Task: estimate the r2SCAN+rVV10 result for the reaction SiMe3(NMe2) → SiMe3* + NMe2* (SiMe3(NMe2) = (dimethylamino)trimethylsilane) on non-crystalline Al2O3 with an areal fluorine density of 7.2 atoms nm⁻² (1.11 nm² supercell) (remark: one patch of a glass that a learned potential made; the slab has a lower form).
Answer: Bader net atomic charge of the reacting Al at the saddle point 2.56 e, Bader net atomic charge of the reacting F at the saddle point -0.91 e, Bader net atomic charge of the reacting Si at the saddle point 2.98 e and Bader net atomic charge of the reacting N at the saddle point -1.47 e